We ran r²SCAN on an O atom (bonded to 3 Zn; 2.51 Å from the defect) at an O vacancy holding one H (charge -1; as H on metal; the missing O was bonded to 2 Ga and 1 Zn; nearest metals Ga at 1.7 Å, Ga at 2.0 Å, Zn at 2.2 Å, Ga at 3.6 Å and Ga at 3.6 Å) in gallium zinc oxide (amorphous, 1 Ga per 1 Zn) (remark: not checked against measurements; a learned potential made the glass; metals trap two of the electrons; without the cell's charged background, about 0.2 eV higher per unit of positive charge; with the core hole its sign may differ) and found that its initial-state O 1s core-level shift (CLS) from the mean O binding energy in the defect-free film is -0.66 eV and its initial-state oxygen 1s core-electron binding energy minus that of the same atom without the defect is -0.15 eV.